formula & case & theory & remark & adsorption energy for molecular (undissociated) adsorption, negative if favourable [eV] \\
\hline
clean Co(0001) & butanal adsorbed, slab cell with a surface area of 0.84 nm² & optB88-vdW//r2SCAN+rVV10 & not checked against measurements & -1.06 \\